Calculated properties

We ran r²SCAN+rVV10 shifted to the HSE06 gap on ordered Hg0.5Cd0.5Te (Cm, monoclinic) and found that its calculated E_onset − Eg is 0.04 eV, its threshold energy for direct absorption of 10 per micrometer is 1.98 eV, its direct optical absorption coefficient α at λ = 589 nm is 12 per μm and its η_max of an ideal 0.5 μm thick solar cell (direct transitions only) is 23.1 %.
We ran r²SCAN+rVV10 shifted to the HSE06 gap on BaSnTe2 (P21/c) and found that its calculated E_onset − Eg is 0.11 eV, its threshold energy for direct absorption of 10 per micrometer is 2.11 eV and its η_max of an ideal 0.5 μm thick solar cell (direct transitions only) is 21.2 %.
When KLiPu2S4 (Cmcm) is calculated with r²SCAN shifted to the HSE06 gap, the calculated E_onset − Eg is 0.54 eV, the threshold energy for direct absorption of 10 per micrometer is 1.88 eV, the direct optical absorption coefficient α at λ = 589 nm is 12 per μm and the η_max of an ideal 0.5 μm thick solar cell (direct transitions only) is 18.3 %.
We ran r²SCAN+rVV10 shifted to the HSE06 gap on BaCuAs (I41md, tetragonal) and found that its calculated E_onset − Eg is 0.06 eV, its threshold energy for direct absorption of 10 per micrometer is 1.76 eV, its direct optical absorption coefficient α at λ = 589 nm is 29 per μm and its η_max of an ideal 0.5 μm thick solar cell (direct transitions only) is 21.6 %.
We ran r²SCAN+U shifted to the HSE06 gap on Pb2CoPoO6 (P-1, triclinic) and found that its calculated E_onset − Eg is 0.30 eV, its threshold energy for direct absorption of 10 per micrometer is 2.05 eV, its direct optical absorption coefficient α at λ = 589 nm is 13 per μm and its η_max of an ideal 0.5 μm thick solar cell (direct transitions only) is 24.7 %.
When Ni7UO2(BO4)2(BO3)2 (Pnnm, orthorhombic) is calculated with r²SCAN+U shifted to the HSE06 gap, the calculated E_onset − Eg is 0.29 eV, the threshold energy for direct absorption of 10 per micrometer is 3.30 eV, the direct optical absorption coefficient α at λ = 589 nm is 0.00 per μm and the η_max of an ideal 0.5 μm thick solar cell (direct transitions only) is 10.7 %.
We ran r²SCAN shifted to the HSE06 gap on K2CdSi (Cmcm, orthorhombic) and found that its calculated E_onset − Eg is 0.41 eV, its threshold energy for direct absorption of 10 per micrometer is 1.80 eV, its direct optical absorption coefficient α at λ = 589 nm is 44 per μm and its η_max of an ideal 0.5 μm thick solar cell (direct transitions only) is 8.1 %.
We ran r²SCAN+rVV10 shifted to the HSE06 gap on Cs3ErSc2Te6 (C2/m) (remark: 4f levels left out) and found that its calculated E_onset − Eg is 0.71 eV, its threshold energy for direct absorption of 10 per micrometer is 2.49 eV, its direct optical absorption coefficient α at λ = 589 nm is 0.00 per μm and its η_max of an ideal 0.5 μm thick solar cell (direct transitions only) is 10.0 %.